Calculations on the (100) surface of LaVNiP2 [I-4m2] (5.7 Å film) with r2SCAN yield a work function φ of 3.83 eV.

With r2SCAN, we obtain for a (001) film of ScPdGa (about 8 Å thick, with Si for the outermost Ga) a work function φ of 4.39 eV.

With r2SCAN, we obtain for the (100) surface of YZn2Ga2 [I4/mmm] (6.1 Å film) a work function φ of 4.32 eV.

With HSE06, we obtain for the (101) face of Mg8Bi [I4/mmm] (t_film = 12.1 Å) a work function φ of 3.51 eV.